{"compound": "Sr2TiNbO6", "space_group": "P4/mmm", "system": "+1.5% biaxial strain in the (001) plane, other dimensions held", "method": "PBEsol", "DOS within ~0.2 eV of E_F [states/eV per atom]": 0.200, "E_strain [meV/atom]": 7.210, "⟨σ_∥⟩ (tension positive) [GPa]": 6.359}
{"compound": "HfVCo2Si2", "space_group": "Pmc21", "method": "TPSS", "calculated electronic band gap [eV]": 0.0}
{"compound": "CaMg2Fe2O5", "space_group": "Cm", "method": "PBE+U", "cell volume per atom [A^3/atom]": 11}
{"compound": "Mg2Co3Ni3C2", "space_group": "P-4m2", "system": "+1.5% biaxial strain parallel to (001)", "method": "LDA", "unit-cell parameter a [angstrom]": 3.765, "lattice constant c [angstrom]": 7.388, "ρ [g/cm3]": 6.748, "mean NN distance [angstrom]": 2.018, "minimum first-shell distance around Ni [angstrom]": 1.851, "maximum distance from Ni to its first-shell neighbors [angstrom]": 1.883}
{"compound": "TiTa2Nb2N5", "space_group": "R-3m", "method": "vdW-DF-cx", "cell volume per atom [A^3/atom]": 10}
{"compound": "wurtzite GaP", "method": "r²SCAN", "polycrystalline transverse sound velocity [km/s]": 3.688, "Debye temperature from elastic constants [K]": 444.8, "measured": "GaP (F-43m): transverse speed of sound = 3.75 km/s; GaP (sphalerite, F-43m): Debye temperature = 446 K"}
{"compound": "ordered Ge0.5Sn0.5O", "space_group": "P4mm", "method": "r2SCAN+rVV10", "harmonic average of the effective mass of holes over crystal directions [m_e]": 1.093}
{"compound": "CoPtAsI", "space_group": "P3m1", "method": "SevenNet-0 (machine-learned potential)", "elastic constant C11 [GPa]": 124.7, "elastic constant C12 [GPa]": 110.6, "elastic constant C13 [GPa]": 110.9, "elastic constant C33 [GPa]": 194.1, "elastic constant C44 [GPa]": -35.84}
{"compound": "TlScTe2", "space_group": "P4/mmm", "method": "r²SCAN", "remark": "doubtful", "DOS within ~0.2 eV of E_F [states/eV per atom]": 0.550}
{"compound": "MgMnSe2", "space_group": "P-4m2", "method": "PBE", "maximum local spin moment [μ_B]": 4.075}
{"compound": "Sc2InAlN4", "space_group": "Pmmm", "system": "pressure: 20 GPa", "method": "PBEsol", "unit-cell parameter a [angstrom]": 3.021, "unit-cell parameter b [angstrom]": 4.336, "lattice constant c [angstrom]": 6.115, "ρ [g/cm3]": 5.966, "mean NN distance [angstrom]": 2.097, "minimum first-shell distance around Sc [angstrom]": 2.120}
{"compound": "CoCu3Al3", "space_group": "R3m", "system": "+2.4% biaxial strain in the (0001) plane", "method": "PBEsol", "magnetic moment [μB/atom]": 0.1}
{"compound": "La2RuMnO6", "space_group": "Fm-3m", "method": "PET-OMat-S (machine-learned potential)", "min. optical phonon freq. at Γ (imag. as negative) [cm⁻¹]": -238.8}
{"compound": "GaAlB2N4", "space_group": "Cm", "system": "+2.4% biaxial strain parallel to (001)", "method": "PBE+D3", "effective mass of electrons [m_e]": 0.57}
{"compound": "Al2AsSb", "space_group": "P3m1", "method": "PBE", "formation enthalpy [eV atom⁻¹]": -0.3}
{"compound": "brannerite-type CdV2O6", "system": "+3% biaxial strain parallel to (010)", "method": "revPBE", "effective mass of electrons [m_e]": 1.68}
{"compound": "Ni4SiPd3", "space_group": "Pm", "system": "ferromagnetic", "method": "r²SCAN", "magnetic moment [μB/atom]": 0.3}
{"compound": "SrCaSn2O6", "space_group": "P4/mmm", "method": "PBE", "remark": "doubtful", "harmonic average of the effective mass of holes over crystal directions [m_e]": 1.016}
{"compound": "wurtzite Si0.5Ge0.5", "method": "PW91", "calculated electronic band gap [eV]": 0.4, "measured": "Si0.5Ge0.5 (alloy, amorphous): optical gap = 1.43 eV (film, hydrogenated a-Si,Ge:H, about 50 at.% Ge, magnetron sputtered, Tauc plot)"}
{"compound": "face-centered cubic Ag", "method": "LDA", "remark": "doubtful", "DOS within ~0.2 eV of E_F [states/eV per atom]": 0.257}
{"compound": "SiNi3", "space_group": "Pm-3m", "system": "lattice fixed to that of PtNi3", "method": "WC", "magnetic moment [μB/atom]": 0.0}
{"compound": "MgZr2O5", "space_group": "Cmcm", "method": "PBE", "ρ [g/cm3]": 4.331, "mean NN distance [angstrom]": 2.037, "unit-cell parameter a [angstrom]": 3.998, "unit-cell parameter b [angstrom]": 10.44, "lattice constant c [angstrom]": 10.54, "average Zr-site bond length (6 nearest neighbors) [angstrom]": 2.120}
{"compound": "V4C3N", "space_group": "Pm-3m", "method": "r²SCAN", "cell volume per atom [A^3/atom]": 9}
{"compound": "ordered In0.25Ga0.75Se", "space_group": "P3m1", "system": "-2% biaxial strain parallel to (0001)", "method": "r2SCAN+rVV10", "harmonic average of the effective mass of holes over crystal directions [m_e]": 0.338, "E_strain [meV/atom]": 7.558, "⟨σ_∥⟩ (tension positive) [GPa]": -2.450}
{"compound": "RuNbO4", "space_group": "I-4m2", "method": "PBEsol", "cell volume per atom [A^3/atom]": 12}
{"compound": "Sb2SSeTe", "space_group": "R3m", "system": "(0001) biaxial strain, ε_∥ = +1.5%, ε_⊥ = 0", "method": "GLLB-SC", "remark": "doubtful", "harmonic average of the effective mass of holes over crystal directions [m_e]": 0.243}
{"compound": "Ca2SnGeF8", "space_group": "P4mm", "method": "HSE06@PBE", "calculated electronic band gap [eV]": 4.7}
{"compound": "In3PAsSb", "space_group": "Cm", "method": "PBE", "min. optical phonon freq. at Γ (imag. as negative) [cm⁻¹]": 45.11}
{"compound": "NiFe", "space_group": "C2/m", "system": "+1.5% biaxial strain parallel to (100)", "method": "r²SCAN", "magnetic moment [μB/atom]": 1.8, "measured": "unstrained Fe0.5Ni0.5 (alloy, Fm-3m): saturation moment per atom = 1.56 μB (single crystal, 300 K, disordered, volume magnetization)"}
{"compound": "cubic LaAlO3", "system": "-0.5% biaxial strain parallel to (001)", "method": "PBEsol", "E_strain [meV/atom]": 0.714, "⟨σ_∥⟩ (tension positive) [GPa]": -2.069}
{"compound": "ordered Ga0.25Al0.75N", "space_group": "P-43m", "system": "-1% biaxial strain parallel to (001)", "method": "WC", "E_strain [meV/atom]": 1.947, "⟨σ_∥⟩ (tension positive) [GPa]": -2.796}
{"compound": "InGa4Sb3As2", "space_group": "R3m", "method": "PET-OMAD-S (machine-learned potential)", "cell volume per atom [A^3/atom]": 27}